Y4CTe2 in C2/m, no. 12 | r2SCAN | volume per atom: 25.1 Å3/atom
CaLa2AgAu5 in Amm2, no. 38 | PET-OMat-S (machine-learned potential) | volume per atom: 24.4 Å3/atom